First-principles data

| formula | case | method | remark | result |
|---|---|---|---|---|
| bare Re(0001) | reaction NH3 → NH2* + H* (dissociative adsorption), 1.05 nm² cell | RPBE//r²SCAN+rVV10 | r2SCAN+rVV10 missed its lab check on barriers | activation barrier (from the adsorbed state) 1.28 eV; transition-state energy (relative to the separated reactants) 0.67 eV; reverse barrier 1.36 eV |
| near-interface Ga vacancy with 2 added H in an amorphous Al₂O₃/amorphous InGaZnO₄ stack | a-InGaZnO₄ side of interface 1, d = 2.2 Å | hybrid DFT (HSE06) | one site in one model; shallow levels aren't counted; the passivant doesn't stay bonded at the defect; includes a wider rearrangement of the stack | stable charge with the Fermi level at the VBM of amorphous InGaZnO4 5 e; stable charge with the Fermi level at the CBM of amorphous InGaZnO4 -1 e |
| amorphous 5:1:6 indium-gallium-zinc oxide | O atom (bonded to 2 In and 2 Zn; 2.98 Å from the defect) at an O vacancy holding one H (charge +1; as H on metal; the missing O was bonded to 1 In and 2 Zn; nearest metals Zn at 1.9 Å, Zn at 2.0 Å, In at 2.3 Å, Zn at 2.8 Å and Zn at 3.1 Å) | HSE06 on r²SCAN geometries | such values missed their lab check; a learned potential made the glass; includes a lasting rearrangement of the glass | quadrupole coupling C_Q of ¹⁷O 2.63 MHz |
| short-circuited TiN(111)/Hf₀.₅Zr₀.₅O₂(001)/TiN(111) capacitor with a polar Pca2_1 film and Ti-terminated electrodes | 8 cation planes thick, ordered alloy, rock-salt TiN strained to fit the film, single domain, polarization counted from cubic fluorite, with Al in place of all the outermost cations and 1/2 O removed for each outermost cation at its top interface, polarized away from the top interface | r²SCAN+rVV10 | not checked against measurements; the film became distorted at an interface | out-of-plane electric field in the film (negative if it opposes the polarization) -6.7 MV/cm |